DFT (PBEsol) run on NaLi3Sn2O6 (space group P1) (remark: doubtful) finished: directionally averaged hole effective mass (harmonic mean) = 2.183 m0